Calculated properties

With AM05, we obtain for Mg2ZnY2Mn (I4mm) (remark: doubtful: it includes the strain energy of another functional's geometry) an E<sub>mix</sub> (ref. Mg<sub>3</sub>Y<sub>2</sub>Mn and Zn<sub>3</sub>Y<sub>2</sub>Mn, both P4/mmm) of 19.13 meV atom⁻¹.